DFT results

According to PBE, cubic AgRuF₈ (space group Fd3̄m) has a net magnetic moment μ of 0.1 μ_B/atom.

At the vdW-DF3-opt2 level, tetragonal HoAu₄ (space group I4/m) (remark: 4f moments left out) shows a net magnetic moment μ of 0.0 μ_B/atom.

At the TASK level, rhombohedral TlSO₃F (space group R3̄m) shows a calculated VBM–CBM gap of 6.4 eV.

According to r²SCAN, orthorhombic CsAg₂F₇ (space group Pmc2₁) has a V/N of 18 Å³/atom.

According to r²SCAN, tetragonal CdCr₅S₈ (space group I4̄m2) has a maximum on-site magnetic moment of 3.29 Bohr magnetons, a spontaneous magnetization of 0.71 T and an energy gain of the FM state over the most stable alternative spin configuration of 5 meV per magnetic atom.

At the r²SCAN level, rhombohedral K₄MgTe₃O₁₂ (space group R3̄m) shows a V/N of 14 Å³/atom.

At the PBE level, Li8Al (space group P-3m1) shows a V/N of 18 Å³/atom.

According to r2SCAN+U, rhombohedral TaV₃O₆ (space group R3) has a maximum on-site magnetic moment of 2.07 Bohr magnetons, a spontaneous magnetization of 0.22 T and an energy gain of the FM state over the most stable alternative spin configuration of -107 meV per magnetic atom.